[transition-state theory on r2SCAN+rVV10] amorphous SiO2 with 4.1 OH per 100 Å² of surface, reaction O-H* + RuCpEt(CO)2 → O-Ru(C5H5)(CO)2* + C2H6 (RuCpEt(CO)2 = dicarbonyl(cyclopentadienyl)(ethyl)ruthenium) at a full inhibitor layer of (dimethylamino)trimethylsilane (bound by SiMe3(NMe2) + H* → SiC3H9* + C2H7N; 2.8 per nm²), less one molecule per cell,, in-plane cell area 1.45 nm², pressure of the gas 10 Pa (remark: not checked against measurements; a spectator ligand has slipped on or left its metal; one patch of a glass that a learned potential made; the slab has a lower form; with estimated vibrations): log10(r_net / s⁻¹) per site at 150 °C, competing reactions neglected = -24.9, log10(r_net / s⁻¹) per site at 250 °C, competing reactions neglected = -20.4, log10(r_net / s⁻¹) per site at 350 °C, competing reactions neglected = -17.3